Calculated properties

| compound | symmetry | case | method | remark | result |
|---|---|---|---|---|---|
| BaLiCuSi | R3m | on the lattice of BaPdCuSi | HISS+SOC | - | mean density of states in a window of roughly ±0.2 eV centred on E_F 0.274 states/eV per atom; mean Fermi velocity ⟨v_F⟩ 5.548 10⁵ m/s |
| Al5Ge3 | P1 | - | GGA-PBEsol | without LO-TO splitting | highest phonon wavenumber at q = 0 (without LO–TO splitting) 352 cm^-1 |
| defect chalcopyrite MnGa2S4 | - | biaxial ε_∥ = +1.5%, (001) plane | SevenNet-0 (machine-learned potential) | - | energy relative to the unstrained structure 1.374 meV/atom; average in-plane normal stress (+ tensile, − compressive) 0.646 GPa |
| HfAuCu4 | F-43m | P = 2 GPa | r2SCAN meta-GGA | - | cell volume per atom 13.5 Å³ per atom |
| RbAlC2O6 | R-3 | - | GGA-PBEsol | - | computed bandgap 4.69 eV |
| Cd2Mg2S3Se | Pmm2 | - | r2SCAN meta-GGA | - | ΔE_f -1.21 eV per atom |
| TiAuGa2 | P4/mmm | - | GGA-PBEsol | - | bulk modulus B 134 GPa |
| NiPt3Al8 | Pm-3m | - | MACE-MPA-0 (machine-learned potential) | - | cell volume per atom 16.9 Å³ per atom |
| KNa2Au3BiSb | R3m | - | GGA-PBEsol | - | elastic stiffness c44 19.20 GPa; Poisson's ratio (Hill) 0.276; isotropic aggregate V_P 2.487 km s⁻¹; polycrystalline transverse sound velocity 1.383 km s⁻¹; Debye characteristic temperature from elastic data 155.0 K |
| Pb2Mg2STe2Se | Amm2 | - | HSE06 hybrid DFT | - | ΔE_f -0.80 eV per atom |
| ScNiCoIn | F-43m | with the lattice vectors of ScIrCoIn | WC | - | mean density of states in a window of roughly ±0.2 eV centred on E_F 0.575 states/eV per atom; mean Fermi velocity ⟨v_F⟩ 3.819 10⁵ m/s; spin polarization P close to the Fermi level 2.65 %; maximum local spin moment 0.853 μ_B |
| TiRhAl5 | P4/mmm | - | HISS | - | cell volume per atom 15.8 Å³ per atom |
| ReRh2 | Cmcm | biaxial ε_∥ = -1%, (010) plane | r²SCAN+SOC | - | cell volume per atom 13.7 Å³ per atom |
| Sr2InO3Cl | P4/nmm | on the lattice of Ba2InO3Cl | SCAN+rVV10 | - | computed smallest valence-to-conduction band gap at the same k-point 3.101 eV |
| CaZrTiPt2 | I-4m2 | - | PET-OMAD-S (machine-learned potential) | - | cell volume per atom 21.2 Å³ per atom |
| ordered InP0.75Sb0.25 | Pmm2 | - | HSE06 hybrid DFT | - | bulk modulus B 61 GPa |